Calculated properties

Compound, Method, Remark, Computed insulator gap [eV]
InYO3/GaN interface, dielectric-dependent PBE0, a learned potential made the glass, 4.014